At the DFT-HSE06 level, YSc3In2N6 (space group P2/m) shows a theoretical largest eigenvalue gap in the neighborhood of the Fermi level of 1.927 eV and a theoretical ε(lowest unoccupied) − ε(highest occupied) of 1.927 eV.
At the DFT-r2SCAN level, Ca2GeO4 (space group Fddd) shows a Debye temperature derived from elastic moduli of 482.4 K.
At the GLLB-SC level, ordered ZnTe₀.₃₇₅Se₀.₆₂₅ (space group Cm, #8) shows a theoretical bandgap energy of 1.59 eV.
According to DFT (LDA), Ga₆P₅Sb (010) (space group Cm, #8) (17.6 Å slab) has an E_vac − E_CBM of 4.55 eV.
At the r2SCAN+D3(BJ)-ATM level, TiAu₃Zn₂ (110) (space group P4/mmm, #123) (10.8 Å slab) (remark: doubtful) shows a spin polarization P close to the Fermi level of 21.05 %.
According to DFT-r2SCAN, the (11-20) surface of V4InC2Sb (space group P-6m2) (7.7 Å film) has a surface energy σ of 1.95 J/m^2.
At the PBEsol+U level, a neutral Rb vacancy in Rb2CdNiF6 (space group Fm-3m) (30-atom cell) (remark: not the ground state; doubtful: the moment doesn't fit the electron count, so bands are partly filled on this k-mesh) shows a net μ_spin per cell of 6.761 Bohr magnetons and a maximum local spin moment of 1.996 Bohr magnetons.
According to rVV10, Pt₃S₃Te₂Se (space group Cm, #8) has a formation energy from the elements of -0.37 eV atom⁻¹.
At the DFT-r2SCAN level, a Zn-on-In substitution in BaInCrF₆ (space group P3m1, #156) (1/6 substitution) shows an a-axis lattice constant of 5.746 Å, a length of lattice vector c of 4.677 Å and a ΔV_atom/V_atom of 0.015 %.
According to HISS, the (110) surface of MgZn2O3 (space group C2221) (12.9 Å film) has an E_vac − E_CBM of 3.82 eV.
According to DFT-r2SCAN, calcium nitride fluoride (space group Fd-3m, #227) has a theoretical Eg (direct) of 2.288 eV.
At the DFT (LDA) level, ordered Sr₀.₅Ca₀.₅ZnSi (space group P-3m1, #164) shows a mean density of states in a window of roughly ±0.2 eV centred on EF of 0.248 states/eV per atom.
According to DFT-HSE06, Ti₄GaC₂ (space group Cmcm, #63) has a mean density of states in a window of roughly ±0.4 eV centred on EF of 0.367 states/eV per atom.
According to TASK, an isolated sheet of In₃SeF₇ (remark: doubtful) has an E_vac − E_CBM of 3.22 eV.
According to DFT-HSE06, KFeAgF6 (space group C2) has an a-axis lattice constant of 5.833 Å, a length of lattice vector b of 9.520 Å and a length of lattice vector c of 5.569 Å.
At the HISS+SOC level, Cs₂RbAsF₆ (110) (space group Fm-3m, #225) (13.3 Å slab) shows a theoretical bandgap energy of 5.66 eV.
According to DFT-HSE06, neutral antisite Sc on the Co sublattice in C15 ScCo₂ (24-atom simulation cell) (remark: doubtful: the cells may be in different spin or electronic states, so their differences needn't come from the stated change) has a mean density of states in a window of roughly ±0.4 eV centred on EF of 0.396 states/eV per atom, a spin polarization P close to the Fermi level of 2.85 %, a net μ_spin per cell of 17.83 Bohr magnetons and a maximum local spin moment of 1.863 Bohr magnetons.
According to HISS, Fe₂Co₂PtNi (11-20) (space group P-3m1, #164) (8.1 Å slab) has an electron work function of 4.43 eV.
According to DFT (LDA), LaYSbBi (space group R3m, #160) has a mean density of states in a window of roughly ±0.4 eV centred on EF of 0.198 states/eV per atom.
At the mBEEF level, a C-on-N substitution in V₃Ga₂N (space group P4₁32, #213) (1/4 substitution) shows a mean density of states in a window of roughly ±0.4 eV centred on EF of 0.562 states/eV per atom.
According to DFT-PBEsol, a Br-on-Te substitution (3-fold site) in AsTe₂ (space group C2/m, #12) (1/24 substitution) has a substitutional energy of -0.58 eV.
At the optB88-vdW level, a Mn-on-Mg substitution (next to 4 Ir, 4 Mg and 3 Si) in ordered Mg₁.₅Zn₀.₅IrSi (space group P3m1, #156) (1/12 substitution) (remark: doubtful: it includes the strain energy of another functional's geometry) shows a substitutional energy of 1.00 eV.
According to DFT-PBEsol, Co2Ag3Al2 (space group P-1) has a mean atomic volume of 14.0 Å^3/atom.
According to DFT-PBEsol, a P-on-O substitution (next to 1 In and 2 Ta) in wolframite-type indium tantalate (6.25% P-doped) (remark: doubtful: the cell isn't fully relaxed) has a net μ_spin per cell of 1 Bohr magnetons and a maximum local spin moment of 0.360 Bohr magnetons.